DFT results

We ran r2SCAN+rVV10 on a surface Cu atom (bonded to 6 Cu, and to 2 O of the adsorbate; 1.0 Å above the adsorbate-free surface's top heavy atom) beside the adsorbed product of the step O2 → O* + O* (O2 dissociates at its O-O bond) on bare Cu(111) surface (coverage 1.14 × 10¹⁴ cm⁻²) (remark: the product may have lower forms) and found that its lower end of the Cu–Cu bond-length range is 2.70 Å, its maximum bond distance r_max(Cu–Cu) is 2.80 Å, its shortest Cu–O bond length to the adsorbate is 1.80 Å and its largest Cu(surface)–O(adsorbate) bond distance is 1.81 Å.